DFT results

[LDA] P21/c Hf₀.₅Zr₀.₅O₂ with 3.12% of the cations replaced by C, σ = 0, single SQS configuration, Zr₁₆Hf₁₅CO₆₄: average clamped static dielectric constant = 17.7, ε_min^S (static, smallest principal value) = 15.1, intermediate principal value of the clamped static dielectric tensor = 18.5, largest principal low-frequency dielectric constant, clamped (fixed strain) = 19.6
[PBE0-D3(BJ) on r2SCAN+rVV10 geometries] amorphous SiO2 with one OH group to six Si (modelled as Si36O75H6), reaction Si-OH + H2 → Si-H + H2O of one molecule with one Si-OH bond, mean over 3 typical bonds (remark: barely checked against measurements; the glass is a bond-switching model; probably about 0.2 eV too low, to judge by coupled cluster on molecules): barrier height ΔE‡ relative to the infinitely separated molecule and glass = 2.27 eV, activation energy relative to the molecule's lowest-energy state next to the bond = 2.28 eV
[RPBE//rev-vdW-DF2] the reaction HBr* + O* → OH* + Br* on Mo(321) (remark: not checked against measurements): surface reaction energy ΔE, each adsorbate in its own cell = -2.11 eV
[HSE06-D3(BJ)//r2SCAN+rVV10] H-terminated 4H-SiC(0001̄) with bilayer steps, reaction H* + H* → H2(g) (recombinative desorption) at two neighbouring atoms of a step's edge (Si-H and Si-H), 2.62 nm² simulation cell (remark: r2SCAN+rVV10 missed its lab check on barriers; a spin crossing wasn't calculated): activation energy = 3.29 eV, reverse activation barrier measured from the adsorbed final state = 0.04 eV, max(E_j − E_i) over all states i and later states j of the reaction path, including the desorbed state = 3.32 eV